First-principles data

## non-crystalline Ge–Sb–Se (28 at.% Ge, 36 at.% Sb and 36 at.% Se)
r2SCAN+rVV10 results
remark: a learned potential made the glass; this method failed its lab check; its conductivities tend to be low
Allen-Feldman thermal conductivity (100 K): 0.150 W/(m K)
Allen-Feldman thermal conductivity (150 K): 0.157 W/(m K)
Allen-Feldman thermal conductivity (200 K): 0.160 W/(m K)
Allen-Feldman thermal conductivity (250 K): 0.162 W/(m K)
Allen-Feldman thermal conductivity (400 K): 0.164 W/(m K)
Allen-Feldman thermal conductivity (500 K): 0.164 W/(m K)

## non-crystalline AlHfOx (Al:Hf = 77:23)
r2SCAN meta-GGA results
remark: a learned potential made the glass
static dielectric constant: 11.799